gaseous CaMe2, name: dimethylcalcium by binary-encounter-Bethe (BEB) theory on Hartree-Fock orbitals with an ωB97M-V threshold (remark: not checked against measurements) => total electron ionization cross section at 50 eV 11.3 Å², total electron ionization cross section at 70 eV 11.2 Å², total electron ionization cross section at 100 eV 10.4 Å², total electron ionization cross section at 200 eV 7.69 Å², total electron ionization cross section at 500 eV 4.28 Å², total electron ionization cross section at 1000 eV 2.54 Å²
neutral Mn atom interacting with a neutral Te atom in vacuum, lowest electronic state found, relative to the separated-atom limit by scalar-relativistic r²SCAN (remark: not checked against measurements) => interaction energy at a separation of 0.7 Å 637.5 eV, interaction energy at a separation of 0.8 Å 397.0 eV, interaction energy at a separation of 0.9 Å 256.8 eV, interaction energy at a separation of 1 Å 167.2 eV, interaction energy at a separation of 1.1 Å 108.0 eV, interaction energy at a separation of 1.2 Å 70.10 eV
GaP, Cr_Ga by DFT (r2SCAN) => shortest Cr–P separation, defect charge -2 2.36 Å, displacement of Cr from the lattice site in charge state -2 0.04 Å
neutral Ni atom interacting with a neutral Kr atom in vacuum, lowest-lying state found, unrestricted orbitals by scalar-relativistic r²SCAN => net number of unpaired spins at a separation of 2.2 Å 2, net number of unpaired spins at a separation of 2.4 Å 2, net number of unpaired spins at a separation of 2.6 Å 2, net number of unpaired spins at a separation of 2.8 Å 2
hydroxylated alpha-phase Al2O3 (0001) with 15.3 × 10¹⁴ bridging OH groups per cm², C atom (bonded to H, 2 C and Mg; one of 5 alike) of intact adsorbed MgCp2, areal coverage of 0.73 per square nanometer by HSE06 ΔSCF on r²SCAN+rVV10 geometries (remark: not checked against measurements; partly dissociated, with a bond stretched by over 18%) => C 1s XPS chemical shift vs. C bonded to H, 2 C and Mg in gaseous Cp2Mg -2.19 eV
monoclinic ZrO2 in P21/c, W on Zr's site, in its lowest form at each charge by DD-r²SCAN (remark: not checked against measurements) => P_min (q = +2, EF at VBM), lowest principal value of the elastic dipole tensor Pij (P > 0 for expansion) -14.0 eV, median eigenvalue of Pij for q = +2 and EF = Ev (positive = lattice expansion) -6.3 eV, largest elastic dipole eigenvalue at charge +2, Fermi energy at the valence-band maximum (positive if the lattice expands) -2.9 eV
Si46N32C26H28 model of a-SiCN:H at 21 at% H, one CO molecule by rev-vdW-DF2 on r²SCAN+rVV10 geometries (remark: not checked against measurements; the glass is a bond-switching model; for the intact gas, which may also react with the glass; may be too low, as a cell with no path isn't counted; in some cells the gas reacts beyond the saddle) => activation energy for permeation, from the gas phase to the top of the easiest path through the glass (median of 3 cells) 1.51 eV
AlN, Al_i, charge +2, spin 1/2, about C3v symmetry, nucleus: N with 5 Al at 1.83 to 2.21 Å, 1.83 Å from the atom with the most spin, mean of 3 alike by hybrid DFT (HSE06) (remark: this charge is never the stable one) => ¹⁴N principal hyperfine coupling constant (smallest in magnitude) 15.0 MHz, ¹⁴N HFC principal value Aii (second largest in magnitude) 15.1 MHz, A(¹⁴N) principal value (largest in magnitude) 19.9 MHz, core-polarization correction to the ¹⁴N Fermi-contact hyperfine coupling -1.14 MHz
amorphous InGaZnO4 of low density (5.24 g/cm³), O atom (bonded to 1 In, 1 Ga and 2 Zn; 3.57 Å from the defect) at interstitial H (charge -1; as H on metal; nearest metals Zn at 1.6 Å, Zn at 2.6 Å, Ga at 2.7 Å, Zn at 3.1 Å and In at 3.1 Å) by DFT (r2SCAN) (remark: such values missed their lab check; a learned potential made the glass; usually not the lowest form at this charge) => ¹⁷O QCC (C_Q) -2.65 MHz, quadrupolar asymmetry parameter ηQ 0.17
β-Ga2O3(010), hydroxylated, terminal OH 5.8 nm⁻², bridging OH 5.8 nm⁻², reaction O-GaMe2* + O3 → O-GaMe(OOOMe)* (oxidant's insertion; following O-H* + GaMe3 → O-GaMe2* + CH4; the grafted Ga is bonded to one O and one OH of the surface), 1.37 nm² surface cell by RPBE//r²SCAN+rVV10 (remark: not checked against measurements; an electron probably moves on adsorption; the surface has already gained unpaired spins) => adsorption energy of the reactant before it reacts (negative values mean binding) 0.33 eV
splitting of Ge(OH)3-OH at its Ge-O bond by HF with water as the solvent, 1 M etchant, 3 more waters treated explicitly, associative channel by r²SCAN-D4/SMD//B3LYP-D4 (remark: this method missed its lab check; in ωB97M-V/SMD it lies below a neighboring minimum, so is no barrier from that side) => G_rel of the 2nd TS (H transfer, 25 °C, reference: reactants at infinite separation) -0.6 kJ/mol
HCl adsorbed on β-Si3N4(0001) with 6.0 Si-H and 6.0 NH per nm², coverage 0.67 per nm², intact by r²SCAN+rVV10 => closest H···N hydrogen-bonding contact, adsorbate Cl-H as donor 1.84 Å, largest Δd(Cl-H) on adsorption 0.050 Å
S substituting for Mo at the (112)[1-10] symmetric tilt grain boundary in C11b MoSi2, 1.22 solute atoms per nm² by LAK + Landauer transport (remark: the same calculation in r2SCAN missed its lab check on pure metals' clean boundaries; may not be converged; sensitive to the cell, as the crystal has few channels) => impurity-induced excess boundary resistance (resistance × area) 8.3 fΩ m², resistance-area product 24.7 fΩ m², mean electron reflectivity 74.1 %, Landauer conductance divided by cross-sectional area 0.03005 ×10¹⁵ S/m²
Si0.75Ge0.25(110)/SiO2 heterostructure with the Si0.75Ge0.25 epitaxially strained to Si, Si dangling bond (backed by three O) (charge 0; spin moment 1 μB; 4.3 Å into the amorphous SiO2 from the interface; nearest its centre are Si at 0.0 Å, O at 1.6 Å and O at 1.6 Å) in a stack by PBEsol on HSE06 geometries (remark: atoms' shifts narrowly missed their lab check; one small model of the interface) => change in initial-state O 1s binding energy caused by the defect at one atom 4.2 Å from its centre -0.01 eV
restructured hydroxylated hexagonal La2O3(0001) carrying OH, following ligand exchange of 0.8 OH nm⁻² for Cl, 1.20 nm² surface cell by r²SCAN+rVV10 => back-bond scission count per cell 0.0
bare Pnma-NiSi(010) (shortest cell edge along b), Si atom (in C6H18N3Si; bonded to 3 N, and to Si of the surface) of reacted SiH(NMe2)3 (split into C6H18N3Si (on Si) and H (on Ni)), areal coverage of 0.89 per square nanometer by PBEsol ΔSCF on r²SCAN+rVV10 geometries (remark: not checked against measurements; the thin slab distorts; the surface is metastable, as it has a lower form; other products may be lower) => core-level Si 2p3/2 binding-energy shift (relative to Si bonded to H and 3 N in gaseous SiH(NMe2)3, after adding the adsorbate-free surface's work function) 0.05 eV